DFT results

Calculations on lithium replacing indium in cubic In2O3 (charge 0, C2 symmetry) with r²SCAN yield a mean distance from Li to 4 O neighbours (for the defect's Li, 80-site cell, one k-point) of 2.092 Å, a bond length O-O (at the defect, 80-site cell, one k-point) of 1.510 Å and a net spin moment of 0 μB.